Crystal  Symmetry  Case  Functional  Result
BeZn3Se2Te2  Pmm2  at p = 1.5 GPa  r2SCAN meta-GGA  mean atomic volume 24 Å^3/atom
AlAu2Cu9  P-3m1  -  optPBE-vdW  N(E) within ~0.4 eV of EF 0.322 states/eV per atom